Computed values

GGA-PBEsol run on Y3AsS2 [Immm] finished: ΔE_f = -2.0 eV atom⁻¹
r²SCAN run on Ba3Ti3O6(BO3)2 [P31m] finished: max. k_t² = 37.0 %, maximum longitudinal piezoelectric strain coefficient = 47.3 pC/N, largest e_33 over all crystal orientations = 3.75 C/m2, maximum effective transverse piezoelectric coefficient e31,f = 2.57 C/m2, g_33,max = 127.6 mV m/N, (e31,f²/ε)_max = 20.5 GPa
G0W0 with spin-orbit coupling run on RbTlBi2S4 [C2] finished: calculated band gap E_g = 1.8 eV
r²SCAN run on WMnP2 [P-3m1] finished: ΔE_f = -0.5 eV atom⁻¹
r²SCAN run on ThCuSnH [P3m1] finished: calculated density = 9.55 g cm⁻³, signed distance to the hull of all other phases (positive above) = -46 meV per atom, cohesive energy = 4.43 eV atom⁻¹, Fermi-level density of states = 0.01 per eV per atom
GGA-PBEsol run on CaZn2Ga2 [I4/mmm] finished: mean atomic volume = 18 Å³/atom
a learned potential, harmonic, on a structure that the potential relaxed and DFT didn't run on Na2ZnTiSe4 [I-42m], element: Na finished: frequency of the softest zone-centre optic mode with a machine-learning interatomic potential (negative when imaginary) = 74 1/cm, MLIP highest zone-center phonon frequency without the non-analytical correction = 319 1/cm, lowest phonon frequency at cell-doubling wavevectors from a machine-learning potential (negative if imaginary) = 37 1/cm, frequency of the most unstable phonon mode with a machine-learned interatomic potential (negative, or 0 if all modes are stable) = 0 1/cm, highest phonon wavenumber calculated with a machine-learning force field = 366 1/cm, first moment of the normalised phonon DOS from a machine-learned potential = 143 1/cm
r2SCAN+rVV10 run on KAuS5 [Ibam] finished: net magnetization = 0.0 Bohr magnetons per atom